Computed values

A neutral Se-on-Pd antisite in PdBiSe (P3m1) (27-atom cell) was studied in r2SCAN+SOC, where its DOS near EF (about ±0.4 eV) equals 0.450 states/eV per atom. Phosphorus at the sulfur position (P_S) (site 2 of 2) in Zn₃S₂Se (P-4m2) (1 in every 16 substituted) was studied in DFT (PBEsol), where its calculated largest energy gap near the Fermi level equals 1.596 eV and its calculated HOMO-LUMO gap equals 0.000 eV. Within WC, a neutral germanium antisite on the tellurium site (Ge_Te) (site 2 of 2) in Y₈GaGe₃Te₄ (R-3m) (periodic cell with 32 atoms) is found to have a DOS near EF (about ±0.4 eV) of 0.527 states/eV per atom. Bi₃Te₂Se₂ (C2/m) was studied in MS-B86bl, where its DOS near EF (about ±0.4 eV) equals 0.363 states/eV per atom. Within HSE06 hybrid DFT, tin at the silicon position (Sn_Si) (next to 10 Mo) in ordered W₀.₅Mo₄.₅Ge₂Si (P1) (1 in every 4 substituted) is found to have a substitution energy of 1.95 eV. The (100) surface of alpha-YSF (P4/nmm) (slab thickness = 9.3 Å) was studied in DFT (PBEsol), where its calculated band gap equals 1.90 eV. Within r2SCAN meta-GGA, Cs2Cu2CrTe4 (C2/m) is found to have a total magnetic moment per atom of 0.31 Bohr magnetons per atom. Calcium at the lithium position (Ca_Li) (site 1 of 2) in hexagonal LiO (1 in every 36 substituted) was studied in r2SCAN+rVV10, where its substitution energy equals 0.46 eV. Within HSE06 hybrid DFT, Sn2Ge8Se3S3Te4 (Amm2) is found to have a calculated band gap of 0.54 eV. wolframite-type GaNbO₄ was studied in DFT (PBEsol), where its Debye temperature from elastic constants equals 553.6 K. Cd4ZnO5 (R3m) was studied in DFT (PBEsol), where its G_VRH equals 17.49 GPa, its VRH Young's modulus equals 49.79 GPa, its C11 equals 133.1 GPa, its C12 equals 87.39 GPa, its C13 equals 91.58 GPa and its C33 equals 178.1 GPa. Within DFT (PBEsol), a neutral tin vacancy (V_Sn) (site 1 of 4) in ordered Sn₀.₈Ge₀.₂S₀.₈Se₀.₂ (Cm) (30-site supercell, all Δμ = 0 relative to the elemental phases) is found to have a formation enthalpy of 0.67 eV. The (010) surface of Sr₂AgZn (Amm2) (slab thickness = 6.8 Å) was studied in PET-OMAD-S (machine-learned potential), where its surface energy γ equals 0.52 J m⁻². Within DFT (PBEsol), the (010) surface of ordered In₀.₅Ga₁.₅NAs (Cm) (slab thickness = 3.6 Å) is found to have a calculated min. direct gap of 1.722 eV. Within HISS, barium at the rubidium position (Ba_Rb) in RbLiTe (P4/nmm) (1 in every 16 substituted) is found to have a calculated largest energy gap near the Fermi level of 3.248 eV and a largest atomic spin magnetic moment of 0.026 μB. Within HSE03, the (10-10) surface of Zr₂TiAl₃ (P6₃/mmc) (slab thickness = 4.7 Å) is found to have a DOS near EF (about ±0.2 eV) of 1.092 states/eV per atom. Within DFT-LDA, a thin film exposing the (110) face of LiCl (about 12 Å thick, with sodium in place of the outermost lithium) is found to have an ionization potential (IP) of 5.33 eV. In the lab, ScPd2Sn (BiF3 type, Fm-3m) shows a band gap of 0 eV (a metal, no gap). Within r2SCAN+SOC, ScPd₂Sn (P6₃/mmc) is found to have a calculated band gap of 0.00 eV. As measured, ZnSe (F-43m) has a surface energy of 0.6 J/m² ((110) face, fracture energy, fracture experiments). Within mBEEF, the (010) surface of ZnSe (Pmmn) (18.4 Å film) (remark: doubtful: it includes the strain energy of another functional's geometry) is found to have a surface energy γ of 0.21 J m⁻². A neutral germanium vacancy (V_Ge) in Ca₂Pt₂Ge (Fdd2) (periodic cell with 30 atoms) was studied in DFT (PBEsol), where its DOS near EF (about ±0.4 eV) equals 0.380 states/eV per atom. A neutral niobium antisite on the aluminum site (Nb_Al) in Hf₂NbAl (P4/mmm) (32-site supercell, all Δμ = 0 relative to the elemental phases) was studied in rev-vdW-DF2 (remark: doubtful: it includes the strain energy of another functional's geometry), where its formation enthalpy equals 1.59 eV. Within DFT (PBEsol), a thin film exposing the (010) face of Ba₄Ag₂N (about 12 Å thick, orientation given in the ordered crystal's axes, with calcium in place of the outermost barium) is found to have a work function of 2.47 eV. Pd₅AgSi (P4/mmm) was studied in r2SCAN meta-GGA, where its a-axis lattice constant equals 3.958 Å and its c-axis length equals 6.877 Å. Tin at the arsenic position (Sn_As) in Nb₂BAs (P6₃/mmc) (1 in every 8 substituted) was studied in DFT (PBEsol), where its DOS near EF (about ±0.4 eV) equals 0.326 states/eV per atom. Within TASK, Bi substituting for Ti in ilmenite NiTiO3 (R-3) (25% Bi) (remark: not the ground state) is found to have a M_tot per cell of 8.99 μB and a largest atomic spin magnetic moment of 1.796 μB. Within HSEsol, Sn substituting for Sb in Mo5Sb4 (I4/m) (1 in 12) is found to have a DOS near EF (about ±0.4 eV) of 0.422 states/eV per atom. Within DFT (PBEsol), TiVO₄ (I4₁md) (remark: without LO-TO splitting) is found to have an ω_max(Γ) of 793 cm⁻¹. A thin film exposing the (100) face of SrAg₅In (about 7 Å thick, with mercury in place of the outermost silver) was studied in HSE06 hybrid DFT (remark: doubtful), where its DOS near EF (about ±0.2 eV) equals 0.238 states/eV per atom. Within optB88-vdW, Sb substituting for Al in B2 RhAl (Pm-3m) (1 in 16) (remark: doubtful: it includes the strain energy of another functional's geometry) is found to have a substitution energy of 3.36 eV. Within r2SCAN+SOC, Y₅RhAu₄ (P4/mmm) is found to have a DOS near EF (about ±0.4 eV) of 0.574 states/eV per atom. Within N12-SX, the (100) surface of BaMgSnAs2 (Cmc21) (9.1 Å film) (remark: doubtful: this k-mesh is coarse for a metal) is found to have an ionization potential (IP) of 3.04 eV. Neutral interstitial lithium (Liᵢ) in griceite (LiF) (periodic cell with 32 atoms) was studied in PBEsol+D3(BJ), where its M_tot per cell equals 1 μB and its largest atomic spin magnetic moment equals 0.068 μB.